SiMe3(NMe2) adsorbed on α-cristobalite SiO2(101) with 4.9 Si-H per nm² (0.61 intact molecules per nm²) was studied in rev-vdW-DF2//r²SCAN+rVV10 (remark: not checked against measurements), where its adsorption energy (negative if bound) equals -0.39 eV.